DFT results

C₃Ta₂Ti (Immm), (103) slab, outermost layer C3Ta2Ti, subsurface C3Ta2Ti by DFT-r2SCAN -> scalar surface stress ½ Tr f (positive if tensile) 3.8 N/m
Bi₂FeO₆ (P4₂/mnm), (001) slab, outermost layer half a layer of FeO₂, subsurface BiO₂ by DFT-r2SCAN -> scalar surface stress ½ Tr f (positive if tensile) -0.9 N/m
Al₆AuSi₄Y₂ (R3̄m), (101̄4) slab, outermost layer Si, subsurface YAl₂ by DFT-r2SCAN -> scalar surface stress ½ Tr f (positive if tensile) 1.4 N/m
Ge₃O₄ (P4₂/mbc), (100) slab, outermost layer Ge (out of GeO₂), subsurface 2 O (out of GeO₂) and Ge by DFT-r2SCAN -> scalar surface stress ½ Tr f (positive if tensile) -0.2 N/m
CaSc4Pd5 (P4/mmm), (101) surface, ending in Sc over Pd by DFT-r2SCAN -> scalar surface stress ½ Tr f (positive if tensile) 0.7 N/m
marcasite-type CrSb₂, (101) slab, outermost layer Sb, subsurface Cr by DFT-r2SCAN -> scalar surface stress ½ Tr f (positive if tensile) -0.7 N/m
HfN₃Zr₅ (Cmmm), (130) slab, outermost layer half a layer of N, subsurface HfZr₂ by DFT-r2SCAN -> scalar surface stress ½ Tr f (positive if tensile) 1.8 N/m
CsCl-type HgLa, (100) slab, outermost layer half a layer of Hg, subsurface La by DFT-r2SCAN -> scalar surface stress ½ Tr f (positive if tensile) 0.2 N/m
AgO₂Tl (R3̄m), (011̄2) slab, outermost layer O, subsurface TlAg by DFT-r2SCAN -> scalar surface stress ½ Tr f (positive if tensile) 1.1 N/m
A15 Ti3Ir (Pm-3n), (110) surface, ending in half a plane of Ti over Ti and Ir by DFT-r2SCAN -> scalar surface stress ½ Tr f (positive if tensile) 1.2 N/m
CuMnTe₄ (P2/m), (001) slab, outermost layer half a layer of Cu, subsurface Te by r2SCAN+rVV10 -> scalar surface stress ½ Tr f (positive if tensile) 0.1 N/m
CdHg₃Se₄ (Pmn2₁), (010) slab, outermost layer Hg₂Se₂, subsurface HgCdSe₂ by r2SCAN+rVV10 -> scalar surface stress ½ Tr f (positive if tensile) 0.4 N/m
Sr2Ru2Ge2N (C2/m), (100) surface, ending in half a plane of N over Sr by DFT-r2SCAN -> scalar surface stress ½ Tr f (positive if tensile) 0.5 N/m
Rb₂Cu(H₂P₂O₇)₂·2H₂O (P1̄), (100) slab, outermost layer H (out of HO), subsurface O (out of HO) and Rb by DFT-r2SCAN -> scalar surface stress ½ Tr f (positive if tensile) 0.0 N/m
LaMgZn₂ (Fm3̄m), (100) slab, outermost layer half a layer of Zn, subsurface LaMg by DFT-r2SCAN -> scalar surface stress ½ Tr f (positive if tensile) 0.9 N/m
Y3HfAs4 (Cmmm), (201) surface, ending in Y3HfAs4 over Y3HfAs4 by DFT-r2SCAN -> scalar surface stress ½ Tr f (positive if tensile) 1.6 N/m
YCuS2 (Pnma), (100) surface, ending in CuS over Y by DFT-r2SCAN -> scalar surface stress ½ Tr f (positive if tensile) -0.1 N/m
Ba₃O₆Sb₂ (P1̄), (001) slab, outermost layer Ba, subsurface Sb by DFT-r2SCAN -> scalar surface stress ½ Tr f (positive if tensile) -0.1 N/m
YMn2Ge2 (I4/mmm), (001) surface, ending in half a plane of Y over Ge and 2 Mn by DFT-r2SCAN -> scalar surface stress ½ Tr f (positive if tensile) 0.2 N/m
BaFe₂IrO₈ (P1̄), (001) slab, outermost layer half a layer of Ba, subsurface O by DFT-r2SCAN -> scalar surface stress ½ Tr f (positive if tensile) 1.0 N/m
B₁₀RhY₂ (Pbam), (041) slab, outermost layer 3 B, subsurface 2 B by DFT-r2SCAN -> scalar surface stress ½ Tr f (positive if tensile) 1.1 N/m
CoPt₈ (I4/mmm), (301) slab, outermost layer CoPt₈, subsurface CoPt₈ by DFT-r2SCAN -> scalar surface stress ½ Tr f (positive if tensile) 4.3 N/m
AgAuF₅ (P1̄), (010) slab, outermost layer half a layer of Au, subsurface F by DFT-r2SCAN -> scalar surface stress ½ Tr f (positive if tensile) 0.4 N/m
Ag₂BaSe₄Si (I4̄2m), (001) slab, outermost layer half a layer of Ag, subsurface 2 Se by r2SCAN+rVV10 -> scalar surface stress ½ Tr f (positive if tensile) 0.8 N/m